Calculated properties

NdNiIn (P-62m); DFT (r2SCAN); average imaginary part of the interband relative permittivity (800–2500 nm) 30
TiRhIr (P63/mmc, no. 194); DFT (r2SCAN); average imaginary part of the interband relative permittivity (800–2500 nm) 27
tetrapalladium sulfide (P-421c, no. 114); DFT (r2SCAN); average imaginary part of the interband relative permittivity (800–2500 nm) 40
NbRu2Zn (P4/mmm, no. 123); DFT (r2SCAN); average imaginary part of the interband relative permittivity (800–2500 nm) 21
La2Ni4SnSb3 (P-4m2, no. 115); DFT (r2SCAN); average imaginary part of the interband relative permittivity (800–2500 nm) 22
Ca2RuRhSi2 (P-4m2); DFT (r2SCAN); average imaginary part of the interband relative permittivity (800–2500 nm) 19
Zr3Mo4 (I4/mmm, no. 139); DFT (r2SCAN); average imaginary part of the interband relative permittivity (800–2500 nm) 46
Nb2GeB (P63/mmc, no. 194); DFT (r2SCAN); average imaginary part of the interband relative permittivity (800–2500 nm) 19
Y2AlSi2 (P4/mbm, no. 127); DFT (r2SCAN); average imaginary part of the interband relative permittivity (800–2500 nm) 22
Ag2PtIn (P4/mmm, no. 123); DFT (r2SCAN); average imaginary part of the interband relative permittivity (800–2500 nm) 27
MgRhAg2 (P4/mmm, no. 123); DFT (r2SCAN); average imaginary part of the interband relative permittivity (800–2500 nm) 19
TaW4Mo3 (Pmmm, no. 47); DFT (r2SCAN); average imaginary part of the interband relative permittivity (800–2500 nm) 30
V3Te4 (C2/m, no. 12); DFT (r2SCAN); average imaginary part of the interband relative permittivity (800–2500 nm) 10
RbMo6Se7 (R-3); DFT (r2SCAN); average imaginary part of the interband relative permittivity (800–2500 nm) 7.2
MgNi2-type NbZn2; DFT (r2SCAN); average imaginary part of the interband relative permittivity (800–2500 nm) 48
Pd8Sn2S (Immm); DFT (r2SCAN); average imaginary part of the interband relative permittivity (800–2500 nm) 32
HfPd6Zn (P4/mmm); DFT (r2SCAN); average imaginary part of the interband relative permittivity (800–2500 nm) 27
LaAuSi3 (I4mm); DFT (r2SCAN); average imaginary part of the interband relative permittivity (800–2500 nm) 35
PdAg2Au6 (C2/m, no. 12); DFT (r2SCAN); average imaginary part of the interband relative permittivity (800–2500 nm) 23
Ti2Ga3Al (Cmmm, no. 65); DFT (r2SCAN); average imaginary part of the interband relative permittivity (800–2500 nm) 33
NdRh2P2 (P4/nmm, no. 129); DFT (r2SCAN); average imaginary part of the interband relative permittivity (800–2500 nm) 26
PtSnSb (P21/c, no. 14); DFT (r2SCAN); average imaginary part of the interband relative permittivity (800–2500 nm) 14
LaPt3As (P4/nmm, no. 129); DFT (r2SCAN); average imaginary part of the interband relative permittivity (800–2500 nm) 34
LaBiSb2 (P4/mmm, no. 123); r²SCAN+rVV10; average imaginary part of the interband relative permittivity (800–2500 nm) 36
ScIrZn2 (I4/mmm, no. 139); DFT (r2SCAN); average imaginary part of the interband relative permittivity (800–2500 nm) 3.3
Sc6PdAs2Se3 (C2/m, no. 12); DFT (r2SCAN); average imaginary part of the interband relative permittivity (800–2500 nm) 22
HoMn2Si2 (I4/mmm, no. 139); DFT (r2SCAN); average imaginary part of the interband relative permittivity (800–2500 nm) 27
Zr2VPtN (P4/mmm, no. 123); DFT (r2SCAN); average imaginary part of the interband relative permittivity (800–2500 nm) 30
LaIrGa2 (P21/m, no. 11); DFT (r2SCAN); average imaginary part of the interband relative permittivity (800–2500 nm) 37
HfNiGa (P-62m, no. 189); DFT (r2SCAN); average imaginary part of the interband relative permittivity (800–2500 nm) 22
Ir2Al8Si (C2/m, no. 12); DFT (r2SCAN); average imaginary part of the interband relative permittivity (800–2500 nm) 22
SrY3Zn4 (P4/mmm, no. 123); DFT (r2SCAN); average imaginary part of the interband relative permittivity (800–2500 nm) 22